Simulation summary

Within PBEsol ΔSCF on r2SCAN+rVV10 geometries, an O atom (in C5HF6O2; bonded to C, and to Y of the surface; one of 2 alike) of reacted hexafluoroacetylacetone (enol) (split into C5HF6O2 (on Y) and H (on O)) on hydroxyl-terminated bixbyite Y2O3(111) with 3.1 bridging OH groups per square nanometer (adsorbed at an areal density of 0.52/nm²) (remark: its lab check passed, but had no case like this; other products may be lower; less sure, as electrons probably drifted into a level that the hole pulls down) is found to have a binding energy Eb of the oxygen 1s level with respect to the vacuum level of the surface without adsorbates (calibrated to one measured line) of 536.23 eV and an O 1s core-level shift with respect to the substrate line of 3.08 eV.
Within r²SCAN, a Zn atom (bonded to 4 O; 3.84 Å from the defect) at an O vacancy with one H 2.2 Å away (charge -1; as H on metal; the missing O was bonded to 1 Ga and 3 Zn; the metals nearest to the vacant site are Zn at 1.5 Å, Zn at 1.9 Å, Zn at 2.1 Å, Ga at 2.3 Å and Ga at 3.4 Å) in gallium zinc oxide (amorphous, 1 Ga per 1 Zn) (remark: such values missed their lab check; a learned potential made the glass; the structure isn't a minimum in HSE06; metals trap two of the electrons) is found to have a ⁶⁷Zn quadrupole coupling constant (C_Q) of 20.2 MHz and a quadrupolar asymmetry parameter ηQ of 0.48.
Within PBEsol on rescaled r2SCAN geometries (VASP), gallium on a scandium site at an antiphase domain boundary lying on (111) in cubic Al3 Sc1 [Pm-3m] (shift vector (1/2)[1-10], taking its bulk site as zero) (remark: not checked against measurements; the reference site may not be converged) is found to have a segregation energy at a site with 11 aluminum and 1 scandium neighbours, 1.2 Å from the fault centre of -0.707 eV and a relative energy of the site adjacent to 12 aluminum atoms at a distance of 3.5 Å from the middle of the fault of -0.188 eV.
An N atom (bonded to 2 H, and to 2 Cu of the surface) of intact adsorbed NH2 on clean Cu(100) (adsorbed at an areal density of 0.99/nm²) was studied in r2SCAN on r2SCAN+rVV10 geometries, where its ground-state Bader charge of N equals -1.25 e, its Q_Bader of N (final state, incl. core-hole charge) equals -1.22 e and its change in adsorbate Bader electron population from the ground state to the core-hole state (overestimates electron transfer) equals 0.53.